Simulation summary

r2SCAN gives a manganese substitutional on copper (Mn_Cu) in Cu2AgCo9 [C2/m, monoclinic] (1 in 8) a substitutional energy of -0.39 eV.

r2SCAN gives Mn substituting for Pd in PdCu6Zn [P-6m2] (1 in 6) a substitutional energy of 0.28 eV.

HSE06 gives a lanthanum substitutional on calcium (La_Ca) in Al4Ca [I4/mmm, tetragonal] (1 in 9) a substitutional energy of -0.97 eV.

r2SCAN predicts that a silicon substitutional on phosphorus (Si_P) in H2MnP2O7 [C2/c, monoclinic] (1 in 8) has a substitutional energy of -0.97 eV.

LDA gives a platinum substitutional on silver (Pt_Ag) in AgCN4H4 [P-1, triclinic] (1 in 4) (remark: doubtful: it includes the strain energy of another functional's geometry) a substitutional energy of 1.39 eV.

r2SCAN predicts that In substituting for Ti (3-fold site) in Ti2Mo2S7Te [P3m1] (1 in 8) (remark: doubtful: it includes the strain energy of another functional's geometry) has a substitutional energy of 3.11 eV.

PET-OMat-S (machine-learned potential) gives a germanium substitutional on aluminum (Ge_Al) in AlIn2PSb2 [I-4m2, tetragonal] (1 in 5) a substitutional energy of 0.73 eV.

r2SCAN gives Cl substituting for O (site 1 of 2) in WV2O6 [P42/mnm] (1 in 24) a substitutional energy of 3.26 eV.

r2SCAN gives a scandium substitutional on niobium (Sc_Nb) in Au3NbZr4 [P4/mmm, tetragonal] (1 in 4) a substitutional energy of 0.32 eV.

r2SCAN predicts that a silicon substitutional on gallium (Si_Ga) (next to 3 As and 1 P) in Ga3InPAs3 [Pmm2, orthorhombic] (1 in 12) (remark: doubtful) has a substitutional energy of 1.75 eV.

HSE06 predicts that a zinc substitutional on aluminum (Zn_Al) (site 2 of 2) in Al3Nb2Hf4C3 [C2/c, monoclinic] (1 in 6) (remark: doubtful) has a substitutional energy of 0.60 eV.

r²SCAN+rVV10 predicts that an indium substitutional on lead (In_Pb) (site 2 of 3) in CdPb6Te7 [I4/mmm, tetragonal] (1 in 12) has a substitutional energy of 0.42 eV.

PET-MAD-S 1.6 (machine-learned potential) predicts that a tantalum substitutional on hafnium (Ta_Hf) in InCuNiHf [P-3m1, trigonal] (1 in 8) has a substitutional energy of 1.10 eV.

r2SCAN predicts that a silicon substitutional on phosphorus (Si_P) in cadmium germanium diphosphide chalcopyrite (1 in 16) has a substitutional energy of 1.55 eV.

r²SCAN+rVV10 gives an iridium substitutional on hafnium (Ir_Hf) in Hf2S (dihafnium sulfide) [P6_3/mmc, hexagonal] (1 in 16) (remark: doubtful: it includes the strain energy of another functional's geometry) a substitutional energy of 0.84 eV.

optB88-vdW gives a strontium substitutional on magnesium (Sr_Mg) in W2MgO6 [Pmn2_1, orthorhombic] (1 in 4) (remark: doubtful: it includes the strain energy of another functional's geometry) a substitutional energy of -1.24 eV.

r2SCAN gives a potassium substitutional on cesium (K_Cs) in Zn4CsP3 [P4/mmm, tetragonal] (1 in 4) a substitutional energy of 0.25 eV.

optPBE-vdW gives an iridium substitutional on platinum (Ir_Pt) (next to 3 Hf, 1 In and 8 Pt) in InPt4Hf [P2_1/m, monoclinic] (1 in 16) (remark: doubtful: it includes the strain energy of another functional's geometry) a substitutional energy of 0.70 eV.

r2SCAN gives a cobalt substitutional on nickel (Co_Ni) in NiCa4O6 [R-3c, rhombohedral] (1 in 4) (remark: doubtful: the run may have ended in a false, metastable or unconverged electronic or spin state) a substitutional energy of -0.18 eV.

r2SCAN gives a gallium substitutional on tantalum (Ga_Ta) (site 3 of 3) in 4Ha-tantalum(IV) selenide (1 in 12) (remark: doubtful: it includes the strain energy of another functional's geometry) a substitutional energy of 2.66 eV.

MACE-MPA-0 (machine-learned potential) predicts that a manganese substitutional on molybdenum (Mn_Mo) (next to 4 Mo and 4 Nb) in Mo4WNb2 [R3m, rhombohedral] (1 in 16) has a substitutional energy of 0.24 eV.

r²SCAN+rVV10 predicts that O substituting for N (next to 4 Ga) in In3Ga2N5 [I-4m2] (1 in 25) has a substitutional energy of -2.01 eV.

TM predicts that a potassium substitutional on barium (K_Ba) in AlPdBaSi2 [I-4m2, tetragonal] (1 in 5) (remark: doubtful: it includes the strain energy of another functional's geometry) has a substitutional energy of 1.81 eV.

MS-B86bl predicts that a platinum substitutional on gold (Pt_Au) (site 2 of 3) in Au6Si [P4/mmm, tetragonal] (1 in 24) (remark: doubtful: it includes the strain energy of another functional's geometry) has a substitutional energy of 0.37 eV.